BeZnSi2N4 in Pc by r²SCAN => net spin moment 0.00 Bohr magnetons per atom
NaSiTe2 in P21 by r²SCAN+rVV10 => formation enthalpy -0.46 eV atom⁻¹